Computed values

NbMo2Te6 (space group C2/m) was studied in r2SCAN+rVV10, where its density of states within about 0.2 eV of the Fermi level equals 0.302 states/eV per atom.
K2MgCoH6 (space group P-3m1) (at 10 GPa) was studied in AM05, where its density of states within about 0.2 eV of the Fermi level equals 0.282 states/eV per atom.
CoS2O7 (space group P-1) was studied in DFT (PBEsol), where its net magnetic moment equals 0.30 μB per atom.
Within DFT (r2SCAN), Hf5Au3 (space group P4/mmm) is found to have a lowest optical phonon at the zone centre (negative if imaginary) of 41.32 cm⁻¹.
Within DFT (PBEsol), Ti2MoGe6 (space group C222) is found to have a bulk modulus of 145 GPa.
MgIrZn2O6 (space group R3) (under an applied pressure of 5 GPa) was studied in PET-OMat-S (machine-learned potential), where its volume equals 10.6 Å³ per atom.
Within r2SCAN+SOC, Ti3SiB (space group Cmcm) (constrained to the Ti3SiC lattice) is found to have a density of states within about 0.2 eV of the Fermi level of 0.610 states/eV per atom.
Within mBJ, MgCd2Te3 (space group Cc) (+0.5% axial strain in the [010] direction) is found to have a computed band gap of 2.23 eV.
Within DFT (PBEsol), Nb3Ir4Ge4 (space group Immm) is found to have a computed band gap of 0.00 eV.
Within DFT (PBEsol), La2NiAgGe4 (space group Amm2) is found to have a density of states within about 0.2 eV of the Fermi level of 0.363 states/eV per atom.
Within PET-OMat-S (machine-learned potential), MgZnSi (space group P6_3/mmc) is found to have a volume of 18.0 Å³ per atom.
Within vdW-DF3-opt1, NiAs-type ScTe (space group P6_3/mmc) (remark: doubtful) is found to have a mean Fermi velocity of 3.036 10⁵ m/s.
Hf3InP (space group Cmcm) (+1.6% axial strain in the [010] direction) was studied in MACE-MPA-0 (machine-learned potential), where its energy relative to the unstrained cell equals 0.875 meV/atom and its uniaxial stress, positive in tension equals 0.857 GPa.
Within HSE06+D3(BJ), XeN2O4F2 (space group P-1) is found to have a computed band gap of 4.42 eV.
ordered AlTe0.5Se0.5 (space group P3m1) was studied in SevenNet-0+D3(BJ) (machine-learned potential), where its formation energy equals -0.45 eV per atom.
Within DFT (r2SCAN), Hf2AlO (space group P6_3/mmc) is found to have a bulk modulus of 161 GPa.